DFT results

| Compound | Symmetry | Case | Functional | Result |
|---|---|---|---|---|
| KPtSi3 | I4mm | - | r2SCAN | density of Si p states at the Fermi level 0.260 per eV per atom of any kind |
| MoNS | R-3m | - | r²SCAN+rVV10 | density 5.35 g/cm³; energy above competing phases 270 meV/atom; cohesive energy 5.10 eV/atom; states at Fermi level 0.46 per eV per atom |
| CsMnFe3F12 | R3m | - | r2SCAN | formation energy -2.8 eV/atom |
| CaNH | Pnma | start: HSE06 | GW (G₀W₀@HSE06) | computed band gap 4.6 eV |
| kesterite-type Cu2MnSnSe4 | - | - | r2SCAN | volume 24 Å³/atom |
| CrHfTaO6 | P42nm | - | PBE | volume 12 Å³/atom |
| CeAl4 | I4/mmm | - | r2SCAN | largest atomic moment 0.97 μB; magnetisation 0.12 T; size of the spin polarisation at Fermi level 32 % |
| BaHgTe2 | Pmc21 | - | r²SCAN+rVV10 | bulk modulus 29 GPa |
| LiMnWCl6 | P312 | - | r2SCAN | magnetisation μ0M in r2SCAN 0.12 T |
| LiAuGa | Fmmm | - | r2SCAN | density 8.76 g/cm³; cohesive energy 3.00 eV/atom; states at Fermi level 0.26 per eV per atom |
| CuSi4P3 | Pmm2 | - | r2SCAN | density 3.02 g/cm³; cohesive energy 4.28 eV/atom; states at Fermi level 0.059 per eV per atom |
| Ca2ZnAs2 | Ibam | - | PBE | net magnetic moment 0.0 μB/atom |
| Hg2O | C2/c | - | r²SCAN+rVV10 | volume 19 Å³/atom |
| Li2C6(CO3) | P321 | - | r²SCAN+rVV10 | computed band gap 0.0 eV |
| KFeCoAs2 | I-4m2 | - | r2SCAN | formation energy -0.4 eV/atom |
| Heusler ScNi2Ga | - | - | r2SCAN | density 7.18 g/cm³; energy above competing phases 26 meV/atom; cohesive energy 4.60 eV/atom; states at Fermi level 0.57 per eV per atom |
| Na3BO3 | Pmmn | - | r2SCAN | net magnetic moment 0.0 μB/atom |
| LuSCl | Pmmn | - | PBE | density 4.52 g/cm³; energy above competing phases -10 meV/atom; cohesive energy 5.04 eV/atom |
| ZnBr2 | P3121 | - | r²SCAN+rVV10 | net magnetic moment 0.0 μB/atom |
| CrTc2O8 | C2/m | - | r²SCAN+rVV10 | formation energy -1.7 eV/atom |
| AgMnF3 | Pmn21 | - | r²SCAN+U | net magnetic moment 0.0 μB/atom |
| wakefieldite (YVO4) | - | - | G₀W₀@r²SCAN | computed excess of the least direct gap over the band gap by G0W0, before the exciton 0.00 eV |
| Mn3Ga4Si3N10 | C2 | element: Ga | r2SCAN | field gradient Vzz at Ga -2.71 10²¹ V/m²; asymmetry η of the gradient at Ga 0.72; quadrupole coupling of ⁶⁹Ga 11.22 MHz; quadrupole resonance frequency of ⁶⁹Ga 6.08 MHz |
| HfRuAl | Pnma | - | r2SCAN | formation energy -0.7 eV/atom |
| Li4Ca3Si2N6 | P-1 | - | r2SCAN | electronic permittivity by r2SCAN 4.64 |
| LuYMgHg | F-43m | - | r2SCAN | bulk modulus 61 GPa |
| Ti3Cr3SiP2 | P-62m | - | r2SCAN | volume 14 Å³/atom |
| SrCaCdN2 | P3m1 | - | r2SCAN | volume 17 Å³/atom |
| PbZn2O4 | Fd-3m | - | r2SCAN | density 7.84 g/cm³; energy above competing phases 48 meV/atom; cohesive energy 3.75 eV/atom; states at Fermi level 0.03 per eV per atom |
| ScVFe4Si4 | Pmc21 | - | r2SCAN | density 5.69 g/cm³; energy above competing phases 30 meV/atom; cohesive energy 5.04 eV/atom; states at Fermi level 0.33 per eV per atom |
| Rb2SnAs2 | Ibam | - | PBE | computed least direct gap 0.94 eV |
| MnNi2GaH | P4/mmm | - | r2SCAN | density 8.08 g/cm³; energy above competing phases 71 meV/atom; cohesive energy 3.78 eV/atom; states at Fermi level 0.45 per eV per atom |